Simulation summary

Formula & Case & Theory & Remark & Result \\
\hline
perovskite SrTiO$_{3}$ with 6 Sr replaced by Pb in a supercell of 8 formula units & one quasi-random cell, stress-free, space group P4mm, pseudocubic axes a ≤ b ≤ c, single domain at 0 K and fixed strain & r2SCAN+rVV10 with PBEsol's Born charges and ε∞ & this method missed its lab check; the cell is polar, so this may be a frozen ferroelectric's response; omits the quantum motion that keeps real SrTiO3 non-polar & permittivity between fields of ±1 MV/cm (along b) 148; polarization induced by 1 MV/cm (along b) 13.02 μC/cm²; energy density stored at 1 MV/cm (along b) 6.31 J/cm³ \\
GdScO$_{3}$ with the perovskite structure & (110) film at 0% biaxial strain, space group P-1, pseudocubic axes a ≤ b, single domain at 0 K and fixed strain & r2SCAN+rVV10 with PBEsol's Born charges and ε∞ & not checked against measurements & permittivity between fields of ±1 MV/cm (normal to the film) 26.9; polarization induced by 1 MV/cm (normal to the film) 2.30 μC/cm²; energy density stored at 1 MV/cm (normal to the film) 1.15 J/cm³ \\
anatase-type TiO$_{2}$ with Ti-site co-doping by 1 Be and 2 Sb per 16 formula units & lowest arrangement found, stress-free, space group P1, the ideal anatase cell's axes a ≤ b, single domain at 0 K and fixed strain & DFT-LDA & the same calculation in r2SCAN+rVV10 missed its lab check; the cell is polar, so this may be a frozen ferroelectric's response & permittivity between fields of ±1 MV/cm (along a) 43.3; polarization induced by 1 MV/cm (along a, in the stiffer sense) 3.72 μC/cm²; energy density stored at 1 MV/cm (along a, in the stiffer sense) 1.84 J/cm³; polarization induced by 1 MV/cm (along a, in the softer sense) 3.77 μC/cm²; energy density stored at 1 MV/cm (along a, in the softer sense) 1.86 J/cm³ \\
RP Ba$_{4}$Zr$_{3}$O$_{10}$ & (001) film at -2% biaxial strain, space group Cmce, the ideal Ruddlesden-Popper cell's axes a ≤ b, single domain at 0 K and fixed strain & DFT (PBEsol) & not checked against measurements; the Ruddlesden-Popper cell can't hold tilts that may lower it & permittivity between fields of ±1 MV/cm (normal to the film) 31.5; polarization induced by 1 MV/cm (normal to the film) 2.70 μC/cm²; energy density stored at 1 MV/cm (normal to the film) 1.34 J/cm³ \\